First-principles data

## TiCl2F [P42/mmc]
r²SCAN+rVV10 results
density: 2.83 g/cm³
cohesive energy: 4.65 eV/atom

## LuO(OH) [Pmn21]
r²SCAN+rVV10 results
volume: 10.8 Å³ per atom